Computed values

compound & symmetry & system & theory & remark & result \\
\hline
Ni2 Si2 Y1 & I4/mmm & (100) top surface, current in that plane and perpendicular to [010], single crystal with fully diffuse surfaces & r²SCAN + a Boltzmann size-effect model & not checked against measurements; its bulk resistivity comes from a calculation that missed its lab check & film resistivity ρ at t = 5 nm, T = 295 K 17.7 micro-ohm cm; film resistivity ρ at t = 10 nm, T = 295 K 14.8 micro-ohm cm; film resistivity ρ at t = 20 nm, T = 295 K 13.3 micro-ohm cm \\
Lu1 Ni2 Si2 & I4/mmm & (001) top surface, current along [100], single crystal with fully diffuse surfaces & r²SCAN + a Boltzmann size-effect model & not checked against measurements; its bulk resistivity comes from a calculation that missed its lab check & film resistivity ρ at t = 5 nm, T = 295 K 32.3 micro-ohm cm; film resistivity ρ at t = 10 nm, T = 295 K 26.8 micro-ohm cm; film resistivity ρ at t = 20 nm, T = 295 K 23.7 micro-ohm cm \\
NbAu2 & P6/mmm & averaged over orientations, single crystal with fully diffuse surfaces & RPBE + a Boltzmann size-effect model & not checked against measurements; its bulk resistivity comes from a calculation that missed its lab check; the lattice has imaginary phonons at 295 K in one or more functionals & film resistivity ρ at t = 5 nm, T = 295 K 50.4 micro-ohm cm; film resistivity ρ at t = 10 nm, T = 295 K 38.6 micro-ohm cm; film resistivity ρ at t = 20 nm, T = 295 K 32.4 micro-ohm cm; film resistivity ρ at t = 50 nm, T = 295 K 28.7 micro-ohm cm \\
Au2 Ga2 In1 & P6₃/mmc & (0001) top surface, current along [11-20], single crystal with fully diffuse surfaces & r²SCAN + a Boltzmann size-effect model & not checked against measurements; its bulk resistivity comes from a calculation that missed its lab check & film resistivity ρ at t = 5 nm, T = 295 K 18.3 micro-ohm cm; film resistivity ρ at t = 10 nm, T = 295 K 13.9 micro-ohm cm; film resistivity ρ at t = 20 nm, T = 295 K 11.6 micro-ohm cm \\
Zr4Al3 & P6/mmm & averaged over orientations, single crystal with fully diffuse surfaces & r²SCAN + a Boltzmann size-effect model & not checked against measurements; its bulk resistivity comes from a calculation that missed its lab check & film resistivity ρ at t = 5 nm, T = 295 K 44.6 micro-ohm cm; film resistivity ρ at t = 10 nm, T = 295 K 34.6 micro-ohm cm; film resistivity ρ at t = 20 nm, T = 295 K 29.4 micro-ohm cm; film resistivity ρ at t = 50 nm, T = 295 K 26.5 micro-ohm cm \\
CaCu2Si2 & I4/mmm & averaged over orientations, single crystal with fully diffuse surfaces & r²SCAN + a Boltzmann size-effect model & not checked against measurements; its bulk resistivity comes from a calculation that missed its lab check & film resistivity ρ at t = 5 nm, T = 295 K 20.0 micro-ohm cm; film resistivity ρ at t = 10 nm, T = 295 K 14.6 micro-ohm cm; film resistivity ρ at t = 20 nm, T = 295 K 11.6 micro-ohm cm; film resistivity ρ at t = 50 nm, T = 295 K 9.69 micro-ohm cm \\
tetragonal molybdenum disilicide & - & (100) top surface, current along [010], single crystal with fully diffuse surfaces & r²SCAN + a Boltzmann size-effect model & not checked against measurements; its bulk resistivity comes from a calculation that missed its lab check & film resistivity ρ at t = 5 nm, T = 295 K 63.6 micro-ohm cm; film resistivity ρ at t = 10 nm, T = 295 K 44.9 micro-ohm cm; film resistivity ρ at t = 20 nm, T = 295 K 33.3 micro-ohm cm \\
B2 TiRe & - & (001) top surface, current in that plane and perpendicular to [100], single crystal with fully diffuse surfaces & r²SCAN + a Boltzmann size-effect model & not checked against measurements; its bulk resistivity comes from a calculation that missed its lab check & film resistivity ρ at t = 5 nm, T = 295 K 12.9 micro-ohm cm; film resistivity ρ at t = 10 nm, T = 295 K 9.72 micro-ohm cm; film resistivity ρ at t = 20 nm, T = 295 K 8.06 micro-ohm cm \\
In1 Ir1 Li2 & F-43m & (001) top surface, current along [110], single crystal with fully diffuse surfaces & r²SCAN + a Boltzmann size-effect model & not checked against measurements; its bulk resistivity comes from a calculation that missed its lab check & film resistivity ρ at t = 5 nm, T = 295 K 19.8 micro-ohm cm; film resistivity ρ at t = 10 nm, T = 295 K 14.3 micro-ohm cm; film resistivity ρ at t = 20 nm, T = 295 K 11.0 micro-ohm cm \\
face-centered cubic gold & - & (001) top surface, current along [110], single crystal with fully diffuse surfaces & r²SCAN + a Boltzmann size-effect model & - & film resistivity ρ at t = 5 nm, T = 295 K 8.67 micro-ohm cm; film resistivity ρ at t = 10 nm, T = 295 K 6.25 micro-ohm cm; film resistivity ρ at t = 20 nm, T = 295 K 4.72 micro-ohm cm \\
Lu1 Pd2 Si2 & I4/mmm & averaged over orientations, single crystal with fully diffuse surfaces & r²SCAN + SOC + a Boltzmann size-effect model & not checked against measurements; its bulk resistivity comes from a calculation that missed its lab check & film resistivity ρ at t = 5 nm, T = 295 K 30.9 micro-ohm cm; film resistivity ρ at t = 10 nm, T = 295 K 24.7 micro-ohm cm; film resistivity ρ at t = 20 nm, T = 295 K 21.4 micro-ohm cm; film resistivity ρ at t = 50 nm, T = 295 K 19.5 micro-ohm cm \\
hexagonal Laves phase ScOs₂ & - & (0001) top surface, current along [11-20], single crystal with fully diffuse surfaces & r²SCAN + a Boltzmann size-effect model & not checked against measurements; its bulk resistivity comes from a calculation that missed its lab check; the mean free path is too short for Boltzmann transport to be reliable & film resistivity ρ at t = 5 nm, T = 295 K 119 micro-ohm cm; film resistivity ρ at t = 10 nm, T = 295 K 112 micro-ohm cm; film resistivity ρ at t = 20 nm, T = 295 K 108 micro-ohm cm \\